We ran GGA-PBEsol on Cd substituting for Sn in PdAuSn4 (space group P4/mmm) (25% Cd) and found that its DOS within ~0.4 eV of EF is 0.366 states/eV per atom.

We ran GGA-PBEsol on Fe₆Ga₂B (space group P6̄2m) and found that its DOS within ~0.4 eV of EF is 0.754 states/eV per atom, its spin polarization near the Fermi level is -32.30 %, its max. atomic spin moment ms is 2.284 μ_B, its magnetocrystalline anisotropy energy (positive for an easy axis) is -0.072 meV atom⁻¹, its MCA energy density (+ easy axis, − easy plane) is -1.053 MJ/m³ and its orbital moment m_orb of the most strongly magnetic element is 0.057 μ_B.

When Ag4AuSnBi2 (space group P-4m2) is calculated with rMS-RPBEl, the DOS within ~0.4 eV of EF is 0.356 states/eV per atom.

We ran HSE06 on Pd₆ZnBi (space group P4/mmm) and found that its DOS within ~0.4 eV of EF is 0.513 states/eV per atom.

When Ta2Mo2S5Se3 (space group P3m1) is calculated with LDA, the DOS within ~0.4 eV of EF is 0.371 states/eV per atom.

When Fe₃CuSb₁₂ (space group R3̄) is calculated with r²SCAN, the DOS within ~0.4 eV of EF is 0.399 states/eV per atom, the spin polarization near the Fermi level is -57.85 % and the max. atomic spin moment ms is 0.639 μ_B.

When Sc2MnCo2Al (space group C2/m) is calculated with optB86b-vdW, the DOS within ~0.4 eV of EF is 1.030 states/eV per atom, the spin polarization near the Fermi level is -13.31 % and the max. atomic spin moment ms is 2.017 μ_B.

We ran r²SCAN on the point defect Mn(Ru) in Ru₂Ir₃Zn (space group P4/mmm) (5.56% Mn) and found that its DOS within ~0.4 eV of EF is 0.762 states/eV per atom, its spin polarization near the Fermi level is 1.52 %, its M_tot per cell is 2.245 μ_B and its max. atomic spin moment ms is 3.337 μ_B.

When the point defect Mg(Ti) in TiWMn₄ (space group F4̄3m) (1 in 4) is calculated with BLYP, the DOS within ~0.4 eV of EF is 1.370 states/eV per atom.

When Ni₂GaSi (space group P4/mmm) is calculated with LDA, the DOS within ~0.4 eV of EF is 0.269 states/eV per atom.

We ran GGA-PBEsol on ordered Mg₀.₅Zn₀.₅La₂ (space group P4/mmm) and found that its DOS within ~0.4 eV of EF is 1.199 states/eV per atom.

When the point defect Cu(Pt) (site 2 of 3) in Pt₅Al (space group C2/m) (1 in 30) is calculated with GGA-PBEsol, the DOS within ~0.4 eV of EF is 0.756 states/eV per atom.

When HfNbCrN₃ (space group C2/m) is calculated with HSE06 (remark: not the ground state), the DOS within ~0.4 eV of EF is 0.212 states/eV per atom, the spin polarization near the Fermi level is 31.77 % and the max. atomic spin moment ms is 3.120 μ_B.

When the neutral point defect V(Mo) (5-fold site) in Ta₃WMo₂N₄ (space group P4mm) (40-atom cell) is calculated with GGA-PBEsol, the DOS within ~0.4 eV of EF is 0.385 states/eV per atom.

We ran GGA-PBEsol on the point defect Ge(Sn) in MoSn₂ (space group I4/mcm) (1 in 16) and found that its DOS within ~0.4 eV of EF is 0.490 states/eV per atom.

When a neutral Ga vacancy (14-fold site) in Lu5Ga3O (space group Fmmm) (36-atom cell) is calculated with r²SCAN, the DOS within ~0.4 eV of EF is 0.568 states/eV per atom.

When P substituting for N (site 3 of 8) in Ta2WMo5N8 (space group P3m1) (4.17% P) is calculated with HSE06, the DOS within ~0.4 eV of EF is 0.293 states/eV per atom.

When the neutral point defect Ge(Ga) in Mn₄GaGe₃ (space group R3) (32-atom cell) is calculated with LDA, the DOS within ~0.4 eV of EF is 0.685 states/eV per atom and the spin polarization near the Fermi level is -2.87 %.

When the neutral point defect V(In) (site 1 of 5) in In₅AlN₅As (space group P1) (24-atom cell) is calculated with r²SCAN (remark: doubtful: a missing or small moment may come from starting with too little spin, or none), the DOS within ~0.4 eV of EF is 0.228 states/eV per atom.

When Pt₇Cu (space group Fm3̄m) is calculated with TASK, the DOS within ~0.4 eV of EF is 1.107 states/eV per atom.

We ran r²SCAN on the point defect Sb(Ge) (site 1 of 11) in SnGe₁₁ (space group Pm) (1 in 44) (remark: doubtful) and found that its DOS within ~0.4 eV of EF is 0.104 states/eV per atom.

We ran HSE06 on the point defect In(Ga) in Sc₂ZnGa (space group P4/mmm) (1 in 8) and found that its DOS within ~0.4 eV of EF is 0.465 states/eV per atom.

When the point defect Si(Pt) (site 2 of 2) in D024 TiPt₃ (space group P6₃/mmc) (1 in 24) is calculated with r²SCAN, the DOS within ~0.4 eV of EF is 0.575 states/eV per atom.

When the point defect As(P) (next to 6 Ru and 3 Ti) in TiRuP (space group P31m) (1 in 9) is calculated with rev-vdW-DF2, the DOS within ~0.4 eV of EF is 0.674 states/eV per atom.

We ran GGA-PBEsol on the point defect Zn(Pd) in PdSe₂ (space group Pa3̄) (1 in 8) and found that its DOS within ~0.4 eV of EF is 0.566 states/eV per atom.

We ran GGA-PBEsol on the point defect Ge(Ga) in Ba₃Zn₄Ga₂ (space group C2/m) (16.7% Ge) and found that its DOS within ~0.4 eV of EF is 0.823 states/eV per atom.

We ran vdW-DF-cx on the neutral point defect V(Al) (9-fold site) in FeAl₃Si₂ (space group I4cm) (24-atom cell) and found that its DOS within ~0.4 eV of EF is 0.350 states/eV per atom.

When hexagonal close-packed Al is calculated with HSE06, the DOS within ~0.4 eV of EF is 0.314 states/eV per atom.

We ran r²SCAN on the point defect Mo(Nb) in Nb₃Te₄ (space group P6₃/m) (1 in 12) and found that its DOS within ~0.4 eV of EF is 0.382 states/eV per atom.

We ran GAM on the neutral point defect Oᵢ in RuI₃ (space group P6₃/mcm) (24-atom cell) (remark: doubtful: the cells may differ in a second way, such as a distortion that only some of them made, so their differences needn't come from the stated change) and found that its DOS within ~0.4 eV of EF is 0.676 states/eV per atom.

We ran GGA-PBEsol on PtNiCu₂ (space group I4/mmm) and found that its DOS within ~0.4 eV of EF is 1.377 states/eV per atom.

We ran HISS on the point defect S(N) (site 1 of 2) in Sc₄GaN₃ (space group P6₃/mmc) (16.7% S) and found that its DOS within ~0.4 eV of EF is 0.233 states/eV per atom.